First-principles data

Sc$_{4}$AsO$_{2}$ in Cccm was studied in r²SCAN, where its plasma frequency equals 1.88 eV, its v$_{F}$,rms equals 2.27 ×10⁵ m/s, its ρλ equals 32.8 ×10⁻¹⁶ Ω m², its ħω_p,min equals 1.21 eV, its ħω_p (max) equals 2.17 eV and its electrical resistivity times electron mean free path (ρ·λ) for transport along the best axis equals 24.1 ×10⁻¹⁶ Ω m². Within r²SCAN+rVV10, CuLaBaTeS$_{2}$ in Cmcm is found to have a cell volume per atom of 29.2 Å3/atom. SrBaS$_{2}$ in R3m was studied in r²SCAN + spin-orbit coupling, where its r2SCAN E$_{g}$ w/ SOC equals 2.75 eV. CaBi2RuO8 in P2/m was studied in r²SCAN, where its number of 6s electrons per bismuth atom in filled states equals 1.2, its occupied Bi 6s band centre relative to E$_{F}$ equals -9.89 eV, its number of 6p electrons per bismuth atom in filled states equals 1.1, its occupied Bi 6p band centre relative to E$_{F}$ equals -5.24 eV, its number of 4d electrons per ruthenium atom in filled states equals 5.6 and its occupied Ru 4d band centre relative to E$_{F}$ equals -4.37 eV. Within r²SCAN, Ga$_{2}$Au$_{3}$Ca in P6$_{3}$/mmc is found to have a 3d-projected local density of states at the Fermi level per eV per calcium atom of 0.28, a 5d-projected local density of states at the Fermi level per eV per gold atom of 0.080, a 4s-projected local density of states at the Fermi level per eV per gallium atom of 0.070 and a 4p-projected local density of states at the Fermi level per eV per gallium atom of 0.37. Within r²SCAN, SnBF$_{4}$ in P2$_{1}$/c is found to have an interband ε$_{2}$ at 0.5 eV of 10, an interband ε$_{2}$ at 0.75 eV of 7.3, an interband ε$_{2}$ at 1 eV of 6.6, an interband ε$_{2}$ at 1.25 eV of 5.6, an interband ε$_{2}$ at 1.5 eV of 5.5 and an interband ε$_{2}$ at 2 eV of 9.6. Rh$_{4}$TiZr$_{3}$ in P4/mmm was studied in r²SCAN, where its average Bader volume per Zr atom equals 13.7 Å³, its average Bader volume per Ti atom equals 9.4 Å³ and its average Bader volume per Rh atom equals 21.0 Å³. Ag4ZnIn in P4/mmm was studied in r²SCAN, where its interband ε$_{2}$ at 0.5 eV equals 36, its interband ε$_{2}$ at 0.75 eV equals 25, its interband ε$_{2}$ at 1 eV equals 16, its interband ε$_{2}$ at 1.25 eV equals 13, its interband ε$_{2}$ at 1.5 eV equals 8.2 and its interband ε$_{2}$ at 2 eV equals 7.9.